Calculations on triclinic tantalum molybdenum sulfide TaMo4S10 (No. 1) with r2SCAN+rVV10 yield a density of states at the Fermi level of 0.23 per eV per atom.